Computed values

According to hybrid DFT (HSE06), a Si_Ge center in zirconium orthogermanate (space group I41/a) (10% Si doping) has a computed largest energy gap near the Fermi level of 5.784 eV and a computed gap between the highest occupied and lowest unoccupied levels of 5.784 eV.
At the DFT-PBEsol level, the (11-20) facet of BaPdInGa (space group R3m) (thickness t = 6.7 Å) shows a work function Φ of 3.07 eV.
At the DFT (r2SCAN) level, the (0 1 0) facet of Cs2BaI4 (space group C2/m) (thickness t = 12.7 Å) shows a mean nearest-neighbour distance of 3.519 Å, a slab thickness d between the centres of the outermost atoms of 10.80 Å and a separation of the closest pair of atoms of 3.313 Å.
At the DFT-PBEsol level, a Cd_Zn center in Sc6ZnIn (space group P4/mmm) (substitution level 1/4) shows a density of states N(E) averaged over approximately E_F ± 0.4 eV of 1.384 states/eV per atom.
At the r²SCAN+SOC level, Sr2AgGa (space group P21/m) shows a density of states N(E) averaged over approximately E_F ± 0.4 eV of 0.659 states/eV per atom.
According to DFT (r2SCAN), a Bi_As center (8-fold site) in niobium diarsenide (space group C2/m) (substitution level 1/24) has a substitution energy of 1.59 eV.
At the HSE03 level, a neutral V_Te center (site 2 of 6) in a sheet of InGa2Te3 (calculated in a cell of 36 atoms) (remark: doubtful) shows an ionization energy of 5.35 eV.
At the DFT-PBEsol level, Zr2C (space group P-3m1) shows a V/N of 16.9 Å^3/atom.
At the SevenNet-l3i5 (machine-learned potential) level, CaRhFeAsP (space group C2) shows a V/N of 16.0 Å^3/atom.
According to r²SCAN+D3(BJ), an I_Te center in tetradymite-type Bi2Te2Se (space group R-3m) (substitution level 1/14) has a lattice parameter a of 4.355 Å, a unit-cell parameter c of 30.48 Å, a mean dopant–neighbour distance over the 3 closest atoms of 3.248 Å and a change in cell volume per atom of 1.238 %.
According to WC, Cs2SCl4Br2 (space group I4/mmm) (remark: doubtful: it includes the strain energy of another functional's geometry) has an enthalpy of formation of -1.09 eV/atom.
According to DFT (r2SCAN), ZrTiPd (space group P4/mmm) has a lattice parameter a of 3.189 Å, a unit-cell parameter c of 10.62 Å, a mass per unit volume of 7.548 g/cc, a mean nearest-neighbour distance of 2.823 Å and a separation of the closest pair of atoms of 2.744 Å.